Computed values

| Crystal | Symmetry | Case | Theory | Remark | Result |
|---|---|---|---|---|---|
| InGaSSe | - | sheet, two layers, parallel, Se over S | HSE06+D3(BJ) | doubtful | ionization potential 6.74 eV |
| orthorhombic TaVCo6 | Cmme | 2 + 2 superlattice | MACE-MPA-0 (machine-learned potential) | - | energy of formation -0.12 eV per atom |
| cubic Mn3InC | Pm-3m | - | DFT-PBEsol | - | energy of formation -0.05 eV per atom |
| tetragonal RbLiSe | P4/nmm | - | PET-OMat-S (machine-learned potential) | - | volume 27.2 Å³ per atom |